Relaxed structures from a DFT study of one N2 molecule in amorphous SiOₓ with x = 1.75 (modelled as Si40O70)

They can include metastable forms, forms that only their symmetry keeps from distorting, and reference structures, such as a clean host or a free molecule. Many lattices were held, and may come from another functional. Learned potentials proposed many of the starting structures, and made any amorphous part.

A cell of the film with one added N2 (2 N, 70 O and 40 Si atoms), relaxed in r2SCAN+rVV10:
112
Lattice="11.7108 -0.0934 -0.024 -0.0935 11.9076 -0.0671 -0.0239 -0.0672 11.7924" pbc="T T T"
Si 10.567 4.683 -0.002
O 1.155 8.408 0.008
O 2.137 5.91 0.236
Si 7.895 5.981 0.164
O 11.225 6.169 0.16
O 0.192 1.272 0.413
O 4.134 4.176 0.41
O 9.01 4.829 0.42
Si 8.365 0.29 0.533
Si 5.742 3.972 0.514
O 6.451 5.419 0.597
O 10.613 10.028 0.716
O 6.855 11.47 0.844
Si 6.286 9.943 0.858
O 11.338 3.677 0.97
O 8.254 7.3 1.004
Si 0.329 2.426 1.527
O 4.812 9.892 1.544
O 1.921 2.638 1.751
O 8.945 0.973 1.891
O 5.988 3.214 1.934
Si 7.739 8.483 1.978
Si 10.494 9.835 2.328
O 2.665 8.653 2.595
O 9.049 9.173 2.643
O 11.239 1.871 2.846
O -0.011 8.977 2.819
Si 3.855 9.749 2.826
Si 2.824 3.052 3.045
Si 9.995 0.861 3.134
O 3.155 11.187 3.107
O 10.519 11.26 3.109
O 6.851 7.835 3.168
Si 5.1 3.578 3.264
O 2.11 4.427 3.517
Si 1.326 8.405 3.511
O 5.164 5.187 3.557
N 9.747 4.96 3.853
O 1.093 6.835 3.856
O 2.654 1.783 4.061
O 4.799 9.3 4.077
Si 3.313 0.353 4.39
O 9.214 1.264 4.505
Si 5.929 8.176 4.459
O 5.726 2.889 4.599
Si 1.888 5.613 4.572
N 9.093 4.671 4.705
O 4.885 0.472 4.761
Si 4.897 6.129 4.869
O 1.591 9.223 4.863
O 3.289 6.238 5.101
Si 5.858 1.545 5.513
O 6.935 8.778 5.596
O 2.347 11.695 5.553
Si 8.148 0.938 5.709
O 1.111 4.872 5.786
O 8.101 11.214 5.773
Si 1.989 10.209 6.049
O 5.504 5.388 6.163
Si 7.216 10.082 6.515
O 3.299 9.591 6.789
O 5.765 10.733 6.818
O 5.232 1.75 7.028
O 0.73 10.325 7.044
O 8.595 1.673 7.116
Si 0.944 4.504 7.355
O 7.171 3.863 7.456
Si 6.266 5.189 7.546
O 0.861 7.73 7.498
O 11.123 3.954 7.59
Si 4.464 10.28 7.661
O 1.798 3.226 7.922
O 7.178 6.494 7.853
O 7.945 9.726 7.903
Si 0.336 9.16 8.083
Si 8.223 2.854 8.212
O 10.463 9.058 8.233
O 3.897 11.653 8.3
Si 1.491 6.497 8.355
Si 4.759 1.17 8.474
O 3.115 6.652 8.478
O 9.628 5.811 8.568
Si 10.027 4.235 8.742
O 5.193 5.016 8.747
O 4.968 9.213 8.741
Si 8.358 6.752 8.945
Si 8.983 8.955 8.871
O 3.738 2.167 9.212
Si 2.18 2.546 9.351
O 1.135 9.447 9.441
O 6.029 0.974 9.47
Si 4.146 5.954 9.548
O 1.288 1.254 9.774
O 0.866 6.599 9.848
Si 7.087 2.037 10.117
O 10.628 4.057 10.258
O 4.919 7.157 10.325
Si 4.799 8.766 10.274
O 10.884 11.436 10.325
O 7.819 6.254 10.387
O 9.01 9.612 10.358
O 2.047 3.637 10.552
O 3.377 9.268 10.835
Si 0.638 0.329 10.941
Si 1.794 9.535 10.902
O 6.262 3.125 11.009
O 6.016 9.389 11.12
O 8.089 1.334 11.176
Si 3.03 4.777 11.191
Si 9.784 10.694 11.292
O 1.546 11.057 11.404
Si 0.904 6.773 11.453

A cell of the film with one added N2 (2 N, 70 O and 40 Si atoms), relaxed in r2SCAN+rVV10:
112
Lattice="11.7108 -0.0934 -0.024 -0.0935 11.9076 -0.0671 -0.0239 -0.0672 11.7924" pbc="T T T"
Si 10.555 4.678 -0.025
O 1.149 8.397 0.008
Si 7.887 5.999 0.147
O 11.212 6.163 0.144
O 2.125 5.899 0.238
O 0.196 1.286 0.409
O 4.133 4.178 0.411
O 8.99 4.826 0.36
Si 8.365 0.286 0.538
Si 5.745 3.989 0.509
O 6.438 5.444 0.571
O 10.611 10.031 0.716
Si 6.3 9.919 0.873
O 6.871 11.446 0.871
N 4.184 1.006 0.97
O 11.3 3.679 0.974
O 8.273 7.282 1.028
Si 0.318 2.44 1.526
O 4.828 9.865 1.563
O 1.903 2.683 1.742
O 8.951 0.979 1.887
O 6.01 3.255 1.935
Si 7.754 8.468 1.995
Si 10.501 9.837 2.328
O 2.677 8.626 2.605
O 9.061 9.168 2.652
O 11.243 1.872 2.847
O 0.003 8.985 2.812
Si 3.863 9.723 2.841
Si 2.831 3.062 3.031
Si 9.997 0.865 3.134
O 3.15 11.155 3.112
O 10.52 11.263 3.108
O 6.864 7.832 3.188
Si 5.104 3.594 3.257
O 2.129 4.434 3.526
Si 1.33 8.402 3.514
O 5.158 5.2 3.568
O 1.083 6.833 3.861
O 2.659 1.771 4.021
O 4.806 9.29 4.096
Si 3.318 0.347 4.371
O 9.216 1.267 4.503
Si 5.941 8.172 4.478
O 5.731 2.894 4.587
Si 1.891 5.619 4.576
O 4.892 0.472 4.735
Si 4.892 6.134 4.883
O 1.593 9.225 4.864
O 3.284 6.262 5.106
Si 5.858 1.547 5.494
O 2.356 11.701 5.544
O 6.943 8.78 5.614
Si 8.146 0.942 5.704
O 1.118 4.87 5.785
O 8.099 11.219 5.769
Si 1.997 10.217 6.045
O 5.482 5.38 6.179
Si 7.218 10.092 6.521
O 3.304 9.596 6.787
O 5.766 10.739 6.822
O 5.224 1.756 7.002
O 0.741 10.333 7.045
O 8.588 1.677 7.114
Si 0.932 4.506 7.351
O 7.175 3.871 7.452
O 0.865 7.733 7.496
O 11.104 3.974 7.567
Si 6.264 5.194 7.552
Si 4.461 10.291 7.663
O 7.182 6.5 7.84
O 1.765 3.22 7.926
O 7.951 9.752 7.91
Si 0.344 9.166 8.079
Si 8.222 2.857 8.212
O 10.47 9.072 8.229
Si 1.491 6.496 8.349
O 3.889 11.668 8.288
Si 4.755 1.183 8.452
O 3.117 6.641 8.468
O 9.62 5.813 8.596
Si 10.025 4.236 8.737
O 5.208 5.027 8.768
O 4.956 9.233 8.756
Si 8.354 6.771 8.937
Si 8.991 8.967 8.864
O 3.739 2.193 9.178
Si 2.176 2.543 9.346
O 6.032 0.992 9.438
O 1.142 9.446 9.441
Si 4.141 5.958 9.553
O 1.306 1.238 9.778
O 0.871 6.596 9.844
Si 7.083 2.043 10.114
O 10.649 4.04 10.242
O 4.893 7.17 10.333
Si 4.788 8.779 10.286
O 10.872 11.45 10.322
O 7.793 6.319 10.384
O 9.016 9.608 10.359
O 2.049 3.626 10.555
Si 0.63 0.33 10.943
O 3.371 9.288 10.857
Si 1.784 9.531 10.91
O 6.256 3.127 11.009
O 6.016 9.388 11.13
O 8.063 1.321 11.179
Si 3.024 4.773 11.192
Si 9.781 10.696 11.292
Si 0.898 6.765 11.449
O 1.508 11.042 11.423
N 4.117 0.524 11.731

A cell of the film with one added N2 (2 N, 70 O and 40 Si atoms), relaxed in r2SCAN+rVV10:
112
Lattice="11.7108 -0.0934 -0.024 -0.0935 11.9076 -0.0671 -0.0239 -0.0672 11.7924" pbc="T T T"
Si 10.549 4.65 -0.021
O 1.142 8.371 -0.006
O 11.209 6.135 0.144
O 2.123 5.875 0.231
Si 7.877 5.948 0.151
O 0.176 1.231 0.4
O 4.117 4.138 0.404
O 8.996 4.799 0.409
Si 8.353 0.26 0.497
Si 5.726 3.93 0.506
O 6.435 5.378 0.578
O 10.591 9.994 0.707
Si 6.279 9.914 0.844
O 6.841 11.443 0.812
O 11.326 3.643 0.946
O 8.231 7.267 0.991
Si 0.309 2.389 1.51
O 4.802 9.863 1.524
O 1.9 2.597 1.739
O 8.93 0.949 1.851
O 5.967 3.18 1.929
Si 7.725 8.452 1.968
Si 10.475 9.807 2.32
O 2.651 8.612 2.561
O 9.039 9.129 2.639
O 11.21 1.844 2.824
O -0.02 8.962 2.814
Si 3.835 9.712 2.798
Si 2.799 3.008 3.037
Si 9.963 0.839 3.107
O 3.127 11.148 3.074
O 10.483 11.236 3.095
O 6.826 7.808 3.151
Si 5.073 3.546 3.254
O 2.086 4.382 3.51
O 5.133 5.156 3.546
Si 1.316 8.362 3.483
O 1.068 6.79 3.818
O 2.629 1.735 4.051
O 4.773 9.271 4.057
Si 3.296 0.305 4.362
Si 5.904 8.149 4.441
O 9.151 1.244 4.46
O 5.693 2.863 4.595
Si 1.863 5.577 4.553
O 4.87 0.434 4.72
O 1.61 9.153 4.845
Si 4.868 6.104 4.853
O 3.259 6.216 5.077
Si 5.825 1.508 5.49
O 2.365 11.624 5.538
O 6.91 8.75 5.578
Si 8.104 0.907 5.675
O 8.082 11.184 5.745
O 1.096 4.841 5.776
N 11.669 1.123 6.022
Si 2.007 10.138 6.031
O 5.467 5.372 6.156
Si 7.205 10.052 6.494
O 3.311 9.525 6.782
O 5.758 10.707 6.811
O 5.196 1.708 7.004
O 0.743 10.259 7.019
N 11.39 0.89 7.073
O 8.544 1.649 7.082
Si 0.933 4.472 7.345
O 7.16 3.852 7.417
Si 6.242 5.168 7.531
O 0.854 7.68 7.487
O 11.11 3.934 7.58
Si 4.461 10.238 7.653
O 7.148 6.475 7.845
O 1.783 3.191 7.914
O 7.947 9.696 7.874
Si 0.333 9.112 8.069
Si 8.193 2.829 8.184
O 10.46 9.021 8.215
Si 1.489 6.454 8.348
O 3.876 11.607 8.286
Si 4.737 1.127 8.454
O 9.599 5.776 8.545
O 3.112 6.614 8.472
Si 10.005 4.203 8.723
O 5.183 4.973 8.741
O 4.974 9.178 8.736
Si 8.978 8.922 8.849
Si 8.337 6.724 8.93
O 3.725 2.13 9.198
Si 2.168 2.512 9.343
O 6.012 0.934 9.442
O 1.131 9.407 9.426
Si 4.139 5.914 9.544
O 1.287 1.217 9.771
O 0.86 6.557 9.838
Si 7.064 2.004 10.091
O 10.602 4.025 10.239
O 4.914 7.117 10.317
Si 4.795 8.725 10.265
O 9.003 9.575 10.337
O 10.881 11.391 10.309
O 7.805 6.225 10.374
O 2.034 3.605 10.541
O 3.369 9.226 10.822
Si 0.63 0.289 10.93
Si 1.787 9.496 10.889
O 6.239 3.075 11.003
O 8.081 1.296 11.131
O 6.013 9.345 11.111
Si 3.016 4.742 11.185
Si 9.774 10.658 11.273
Si 0.892 6.736 11.443
O 1.54 11.018 11.392

A cell of the film with one added N2 (2 N, 70 O and 40 Si atoms), relaxed in r2SCAN+rVV10:
112
Lattice="11.7108 -0.0934 -0.024 -0.0935 11.9076 -0.0671 -0.0239 -0.0672 11.7924" pbc="T T T"
Si 10.584 4.752 0.005
O 1.163 8.481 0.005
O 2.155 5.985 0.234
Si 7.909 6.05 0.174
O 11.242 6.239 0.164
O 0.207 1.347 0.411
O 4.147 4.25 0.417
O 9.028 4.902 0.43
Si 8.381 0.369 0.536
Si 5.756 4.042 0.522
O 6.467 5.488 0.614
O 10.624 10.103 0.721
O 6.87 11.547 0.84
Si 6.302 10.019 0.858
O 11.354 3.751 0.983
O 8.27 7.374 1.006
Si 0.345 2.495 1.532
O 4.83 9.97 1.548
O 1.937 2.705 1.755
O 8.96 1.044 1.898
O 5.999 3.277 1.938
Si 7.753 8.558 1.978
Si 10.508 9.906 2.332
O 2.679 8.729 2.592
O 9.064 9.243 2.648
O 11.257 1.937 2.849
O 0.005 9.046 2.816
Si 3.868 9.824 2.827
Si 10.01 0.932 3.14
Si 2.838 3.121 3.05
O 3.169 11.262 3.111
O 10.533 11.33 3.115
O 6.862 7.911 3.164
Si 5.114 3.644 3.269
O 2.125 4.495 3.522
Si 1.342 8.477 3.509
O 5.175 5.254 3.559
O 1.113 6.903 3.849
O 2.666 1.854 4.069
O 4.81 9.372 4.08
Si 3.323 0.424 4.397
O 9.23 1.332 4.512
Si 5.94 8.248 4.457
O 5.74 2.957 4.605
Si 1.905 5.684 4.574
O 4.894 0.542 4.774
Si 4.914 6.199 4.868
O 1.609 9.29 4.862
O 3.305 6.307 5.105
N 9.437 6.561 5.325
N 10.049 7.489 5.367
Si 5.873 1.613 5.519
O 6.948 8.847 5.594
O 2.354 11.765 5.556
Si 8.163 1.005 5.714
O 1.122 4.949 5.788
O 8.115 11.281 5.779
Si 1.998 10.278 6.051
O 5.527 5.466 6.162
Si 7.232 10.147 6.518
O 3.309 9.665 6.794
O 5.781 10.797 6.824
O 5.255 1.823 7.037
O 0.735 10.391 7.041
O 8.607 1.741 7.123
O 7.202 3.945 7.447
Si 0.958 4.576 7.357
Si 6.288 5.265 7.545
O 0.879 7.798 7.5
O 11.137 4.031 7.598
Si 4.476 10.35 7.664
O 1.813 3.298 7.922
O 7.195 6.571 7.863
O 7.965 9.785 7.901
Si 0.353 9.227 8.085
Si 8.238 2.926 8.216
O 10.483 9.12 8.258
O 3.913 11.725 8.303
Si 1.509 6.567 8.358
Si 4.776 1.241 8.481
O 3.133 6.721 8.483
O 9.642 5.88 8.586
O 5.213 5.085 8.744
O 4.975 9.283 8.746
Si 10.044 4.304 8.753
Si 8.998 9.024 8.883
Si 8.371 6.822 8.961
O 3.753 2.24 9.214
Si 2.195 2.618 9.351
O 1.166 9.52 9.436
O 6.042 1.045 9.48
Si 4.166 6.022 9.55
O 1.304 1.326 9.774
O 0.879 6.669 9.849
Si 7.099 2.113 10.123
O 10.645 4.121 10.268
O 4.938 7.226 10.328
Si 4.813 8.834 10.279
O 10.9 11.507 10.326
O 7.824 6.316 10.396
O 9.015 9.692 10.364
O 2.062 3.71 10.553
O 3.393 9.334 10.847
Si 0.653 0.401 10.941
Si 1.811 9.606 10.903
O 6.274 3.202 11.012
O 6.031 9.46 11.122
O 8.105 1.417 11.182
Si 3.047 4.849 11.193
Si 9.798 10.771 11.296
O 1.562 11.13 11.404
Si 0.919 6.846 11.454

A cell of the film with one added N2 (2 N, 70 O and 40 Si atoms), relaxed in r2SCAN+rVV10:
112
Lattice="11.7661 0.1182 -0.249 0.117 11.8672 0.2287 -0.248 0.2287 11.9931" pbc="T T T"
O 2.65 5.649 0.108
O 10.847 8.347 0.183
O 5.719 10.979 0.331
O 3.319 0.483 0.563
Si 9.415 7.831 0.748
O 8.194 1.389 0.983
O 0.191 5.354 1.04
O 4.857 8.184 1.025
O 4.699 4.271 1.109
Si 4.823 11.788 1.425
O 8.693 9.003 1.589
O 9.709 6.513 1.657
O 5.693 1.068 1.792
Si 11.118 5.808 2.129
Si 7.263 0.835 2.207
O 6.012 6.307 2.321
Si 5.528 4.768 2.383
N 1.51 2.08 2.484
Si 5.332 7.775 2.528
O 6.843 3.861 2.553
N 1.961 3.065 2.738
O 4.431 10.822 2.655
O 7.652 11.129 2.697
O 10.896 4.374 2.865
Si 7.923 9.549 2.904
O 6.522 8.75 3.082
O 2.036 7.211 3.47
O 11.466 8.789 3.478
O 7.556 1.625 3.589
O 4.574 4.617 3.68
Si 0.436 7.187 3.811
O 10.368 1.912 3.907
Si 7.429 3.208 3.913
Si 3.469 7.77 4.021
Si 10.364 3.529 4.142
O 8.911 9.304 4.17
Si 3.998 10.705 4.197
O 8.803 3.914 4.308
O 3.172 9.334 4.366
O 10.723 11.164 4.446
Si 10.474 9.571 4.527
O 3.038 11.917 4.653
Si 10.816 0.725 4.924
O 6.472 3.538 5.172
Si 4.945 4.092 5.176
O 5.3 10.611 5.167
O 0.612 0.953 5.374
O 4.035 2.778 5.424
O 0.216 6.745 5.383
O 3.908 7.02 5.393
Si 2.088 0.469 5.769
O 10.835 9.023 6.022
Si 11.186 4.09 6.231
O 10.05 0.741 6.378
O 0.971 4.42 6.486
Si 4.364 5.925 6.504
Si 0.231 7.804 6.624
O 1.706 8.476 6.563
Si 3.269 2.184 6.745
O 6.579 8.859 6.725
Si 5.52 10.086 6.687
O 10.15 5.214 6.774
O 2.017 11.058 6.966
O 7.986 6.576 7.153
O 11.128 2.871 7.316
O 4.111 9.532 7.306
Si 2.494 9.594 7.419
Si 2.198 4.105 7.497
O 3.136 5.439 7.453
O 5.42 6.617 7.51
O 6.077 11.353 7.521
Si 6.757 7.515 7.625
O 4.335 1.549 7.805
Si 10.183 1.63 7.762
Si 9.012 5.544 7.87
O 6.917 1.876 8.015
O -0.002 7.178 8.084
Si 5.709 0.812 8.188
O 8.265 4.184 8.374
Si 8.226 2.577 8.687
O 1.969 9.364 8.918
O 10.958 0.857 8.97
O 1.622 3.898 8.987
O 9.715 6.306 9.126
O 7.03 7.95 9.145
Si 11.136 7.085 9.324
O 5.595 0.327 9.722
O 2.324 1.688 10.25
O 8.131 2.355 10.318
O 10.903 10.393 10.268
Si 2.166 3.279 10.362
O 0.334 5.999 10.452
Si 2.426 9.423 10.454
O 3.75 8.541 10.578
Si 11.057 11.962 10.633
O 3.602 3.975 10.702
Si 6.989 8.471 10.67
O 7.214 10.088 10.669
Si 11.346 8.918 10.769
O 2.797 10.95 10.807
Si 6.569 11.503 11.144
Si 2.135 0.434 11.252
O 9.687 0.527 11.324
O 4.857 6.301 11.286
O 1.191 8.87 11.349
Si 8.185 1.141 11.429
O 0.536 0.267 11.5
O 1.09 3.717 11.507
O 8.194 7.735 11.486
Si 4.921 7.918 11.493
Si 3.831 5.164 11.778
Si 0.904 5.318 11.796

A cell of the film with one added N2 (2 N, 70 O and 40 Si atoms), relaxed in r2SCAN+rVV10:
112
Lattice="11.7661 0.1182 -0.249 0.117 11.8672 0.2287 -0.248 0.2287 11.9931" pbc="T T T"
O 10.864 8.377 0.188
O 5.705 10.972 0.334
O 3.304 0.479 0.592
Si 9.439 7.86 0.764
O 8.193 1.386 0.973
O 0.226 5.402 1.038
O 4.863 8.177 1.025
O 4.639 4.302 1.123
Si 4.819 11.785 1.433
O 8.709 9.031 1.597
O 9.742 6.549 1.682
O 5.692 1.067 1.79
Si 11.152 5.824 2.131
Si 7.263 0.843 2.205
Si 5.49 4.769 2.391
O 5.995 6.302 2.351
O 6.802 3.851 2.53
Si 5.334 7.782 2.534
O 4.446 10.809 2.662
O 7.652 11.139 2.711
O 10.967 4.373 2.849
Si 7.929 9.56 2.912
O 6.533 8.75 3.079
O 2.048 7.223 3.484
O 11.473 8.796 3.482
O 7.56 1.645 3.58
O 4.552 4.594 3.699
Si 0.448 7.198 3.821
O 10.367 1.918 3.897
Si 7.439 3.234 3.882
Si 3.479 7.785 4.033
Si 10.383 3.539 4.112
O 8.823 3.953 4.209
O 8.914 9.31 4.179
Si 4.007 10.712 4.203
O 3.177 9.345 4.388
O 10.731 11.171 4.429
Si 10.479 9.579 4.527
O 3.045 11.934 4.633
Si 10.821 0.731 4.909
O 6.521 3.595 5.162
Si 4.976 4.1 5.195
O 5.306 10.62 5.178
O 0.617 0.965 5.354
O 0.22 6.754 5.391
O 3.922 7.025 5.399
O 4.117 2.76 5.472
Si 2.093 0.482 5.748
O 10.843 9.039 6.025
Si 11.173 4.089 6.222
O 10.056 0.73 6.362
O 0.958 4.42 6.495
Si 4.365 5.931 6.516
Si 0.232 7.814 6.63
O 1.71 8.478 6.577
Si 3.276 2.181 6.749
O 6.579 8.859 6.739
Si 5.523 10.089 6.697
O 10.129 5.206 6.765
O 2.022 11.065 6.94
O 7.958 6.555 7.144
O 11.112 2.866 7.303
O 4.113 9.537 7.311
O 3.127 5.436 7.446
Si 2.497 9.608 7.417
Si 2.192 4.101 7.495
O 5.401 6.63 7.539
O 6.078 11.352 7.535
Si 6.75 7.511 7.636
Si 10.172 1.621 7.745
O 4.292 1.514 7.838
Si 8.995 5.535 7.864
O 6.877 1.895 7.993
O -0.015 7.185 8.085
Si 5.69 0.81 8.197
O 8.262 4.172 8.386
Si 8.208 2.556 8.661
O 1.975 9.399 8.92
O 10.939 0.863 8.968
O 1.629 3.882 8.988
O 9.689 6.316 9.113
O 7.052 7.935 9.155
Si 11.115 7.082 9.321
O 5.599 0.335 9.734
O 10.924 10.389 10.244
O 2.333 1.685 10.269
O 8.126 2.285 10.282
Si 2.176 3.277 10.37
O 0.298 5.969 10.433
Si 2.437 9.427 10.456
O 3.766 8.551 10.57
Si 11.056 11.956 10.626
O 3.615 3.973 10.697
Si 7.001 8.466 10.677
O 7.204 10.084 10.662
Si 11.356 8.917 10.764
O 2.803 10.948 10.837
Si 6.56 11.492 11.152
Si 2.134 0.434 11.27
O 9.687 0.494 11.331
O 4.866 6.304 11.275
O 1.201 8.855 11.338
Si 8.184 1.106 11.427
O 0.531 0.269 11.497
O 1.105 3.722 11.517
O 8.217 7.758 11.502
Si 4.93 7.918 11.491
N 7.644 4.789 11.82
Si 3.827 5.179 11.759
Si 0.904 5.326 11.778
N 8.742 4.623 11.868
O 2.399 5.911 12.036

A cell of the film with one added N2 (2 N, 70 O and 40 Si atoms), relaxed in r2SCAN+rVV10:
112
Lattice="11.7661 0.1182 -0.249 0.117 11.8672 0.2287 -0.248 0.2287 11.9931" pbc="T T T"
O 2.643 5.67 0.07
O 10.844 8.338 0.188
O 5.703 11.001 0.332
O 3.309 0.514 0.603
Si 9.418 7.811 0.757
O 8.182 1.386 0.979
O 0.195 5.382 1.008
O 4.854 8.176 1.044
O 4.65 4.282 1.118
Si 4.815 11.795 1.441
O 8.696 8.987 1.593
O 9.72 6.496 1.67
O 5.69 1.058 1.828
Si 11.148 5.811 2.118
Si 7.267 0.832 2.216
Si 5.496 4.754 2.388
O 5.99 6.291 2.353
O 6.813 3.842 2.517
Si 5.337 7.773 2.547
O 4.422 10.795 2.645
O 7.661 11.124 2.701
O 10.998 4.369 2.857
Si 7.936 9.544 2.908
O 6.539 8.738 3.093
O 11.492 8.804 3.447
O 2.052 7.196 3.463
O 7.578 1.638 3.586
O 4.556 4.572 3.693
Si 0.45 7.197 3.796
O 10.38 1.926 3.894
Si 7.452 3.231 3.871
Si 3.474 7.77 4.026
Si 10.392 3.544 4.115
O 8.833 3.96 4.192
O 8.94 9.315 4.166
Si 3.984 10.691 4.185
O 3.144 9.328 4.368
O 10.747 11.189 4.416
Si 10.508 9.594 4.497
O 3.037 11.917 4.632
Si 10.837 0.744 4.909
O 6.534 3.593 5.152
Si 4.986 4.084 5.19
O 5.287 10.579 5.15
O 0.632 0.984 5.359
O 0.225 6.765 5.37
O 3.918 7.014 5.393
O 4.136 2.739 5.472
Si 2.098 0.472 5.753
O 10.892 9.067 5.99
Si 11.168 4.1 6.229
O 10.078 0.754 6.364
O 0.955 4.428 6.488
Si 4.367 5.918 6.505
Si 0.245 7.817 6.616
O 1.735 8.456 6.6
Si 3.288 2.172 6.75
O 6.561 8.86 6.743
Si 5.505 10.089 6.68
O 10.128 5.226 6.761
O 1.999 11.053 6.938
O 7.962 6.579 7.167
O 11.109 2.889 7.322
O 4.106 9.552 7.326
O 3.132 5.422 7.437
Si 2.491 9.607 7.437
Si 2.191 4.092 7.48
O 5.399 6.619 7.529
O 6.059 11.382 7.471
Si 6.736 7.515 7.646
Si 10.181 1.632 7.762
O 4.303 1.537 7.859
Si 8.999 5.549 7.87
O 6.894 1.892 8.009
O -0.034 7.203 8.071
N 9.057 9.739 8.075
Si 5.701 0.811 8.185
N 8.811 10.796 8.317
O 8.263 4.183 8.374
Si 8.215 2.573 8.68
O 1.971 9.415 8.943
O 10.966 0.868 8.975
O 1.63 3.871 8.973
O 9.702 6.313 9.125
O 6.995 7.947 9.17
Si 11.12 7.097 9.315
O 5.615 0.277 9.701
O 2.342 1.683 10.266
O 8.118 2.348 10.311
O 10.96 10.409 10.308
Si 2.175 3.274 10.357
O 0.329 5.993 10.415
Si 2.428 9.428 10.482
O 3.759 8.552 10.588
Si 11.068 11.986 10.648
O 3.607 3.98 10.692
Si 6.983 8.45 10.702
O 7.22 10.063 10.732
Si 11.358 8.915 10.786
O 2.781 10.946 10.882
Si 6.57 11.491 11.154
Si 2.133 0.452 11.291
O 9.68 0.53 11.32
O 4.862 6.299 11.292
Si 8.176 1.139 11.425
O 1.203 8.833 11.364
O 0.53 0.319 11.531
O 1.095 3.724 11.494
O 8.195 7.703 11.499
Si 4.918 7.914 11.511
Si 3.82 5.171 11.767
Si 0.902 5.327 11.764

A cell of the film with one added N2 (2 N, 70 O and 40 Si atoms), relaxed in r2SCAN+rVV10:
112
Lattice="11.7661 0.1182 -0.249 0.117 11.8672 0.2287 -0.248 0.2287 11.9931" pbc="T T T"
O 10.856 8.36 0.194
O 5.727 10.964 0.341
O 3.325 0.482 0.553
Si 9.432 7.819 0.76
O 8.215 1.384 0.987
O 4.854 8.177 1.02
O 4.651 4.295 1.11
O 0.268 5.372 1.06
Si 4.828 11.787 1.423
O 9.744 6.481 1.637
O 8.704 8.97 1.626
O 5.706 1.065 1.779
Si 11.157 5.795 2.129
Si 7.274 0.832 2.205
N 1.268 10.485 2.203
Si 5.488 4.762 2.389
O 5.973 6.302 2.36
O 6.809 3.856 2.52
Si 5.31 7.781 2.532
N 0.828 11.435 2.578
O 4.433 10.837 2.665
O 7.665 11.124 2.699
O 10.98 4.347 2.851
Si 7.911 9.54 2.918
O 6.501 8.757 3.078
O 2.018 7.255 3.484
O 11.407 8.767 3.509
O 7.554 1.638 3.581
O 4.543 4.568 3.688
Si 0.421 7.189 3.831
O 10.366 1.898 3.892
Si 7.439 3.23 3.873
Si 3.458 7.797 4.028
Si 10.384 3.517 4.111
O 8.827 3.94 4.204
O 8.865 9.29 4.21
Si 4.012 10.729 4.211
O 3.187 9.359 4.4
O 10.68 11.142 4.481
Si 10.427 9.549 4.568
O 3.046 11.941 4.66
Si 10.795 0.716 4.921
O 6.519 3.594 5.152
Si 4.974 4.093 5.189
O 5.315 10.641 5.179
O 0.593 0.931 5.378
O 0.221 6.74 5.402
O 3.907 7.022 5.383
O 4.117 2.755 5.48
Si 2.081 0.484 5.77
O 10.808 8.999 6.057
Si 11.167 4.088 6.221
O 10.008 0.758 6.362
O 0.955 4.412 6.49
Si 4.365 5.935 6.5
Si 0.229 7.8 6.641
O 1.692 8.496 6.562
O 6.582 8.873 6.732
Si 5.523 10.101 6.697
Si 3.272 2.186 6.759
O 10.127 5.214 6.755
O 2.031 11.074 6.974
O 7.965 6.577 7.141
O 11.1 2.876 7.313
O 4.113 9.536 7.301
O 3.126 5.446 7.433
Si 2.496 9.604 7.417
Si 2.192 4.11 7.492
O 5.404 6.639 7.517
O 6.076 11.361 7.543
Si 6.75 7.526 7.628
Si 10.147 1.637 7.747
O 4.29 1.517 7.846
Si 8.996 5.55 7.857
O 6.873 1.905 8.03
O 0.017 7.166 8.1
Si 5.687 0.816 8.212
O 8.25 4.194 8.376
Si 8.201 2.587 8.688
O 10.924 0.843 8.936
O 1.977 9.366 8.916
O 1.633 3.904 8.989
O 9.698 6.322 9.107
O 7.04 7.955 9.148
Si 11.126 7.078 9.329
O 5.596 0.327 9.745
O 2.378 1.697 10.232
O 8.129 2.354 10.319
O 10.916 10.389 10.266
Si 2.206 3.286 10.354
O 0.291 5.962 10.455
Si 2.437 9.415 10.452
O 3.762 8.531 10.569
Si 11.059 11.965 10.604
O 3.645 3.988 10.672
Si 7.006 8.477 10.674
O 7.235 10.093 10.675
Si 11.353 8.915 10.774
O 2.814 10.942 10.807
Si 2.16 0.441 11.224
Si 6.579 11.5 11.157
O 9.702 0.531 11.315
O 4.907 6.303 11.281
O 1.2 8.859 11.341
O 0.553 0.302 11.43
Si 8.197 1.141 11.431
O 1.148 3.718 11.518
O 8.209 7.739 11.493
Si 4.938 7.923 11.489
Si 3.852 5.183 11.746
Si 0.932 5.32 11.783
O 2.425 5.92 12.017
